Calculated properties

According to r2SCAN+rVV10, PaCe2Tl3S6 (C2/m) has a sizes of spin moments (with spin-orbit coupling, Ce) of 1.09 μB, a sizes of spin moments (with spin-orbit coupling, Pa) of 0.95 μB and a net spin moment (with spin-orbit coupling) of 3.81 μB per formula unit.
According to r²SCAN, CrY6Ge2S14 (P1) has a gap slope with pressure of -3.6 meV/GPa, a calculated gap slope with log volume of 0.22 eV, a log moment slope with log volume of 0.05 and a hydrostatic bulk modulus of 61.8 GPa.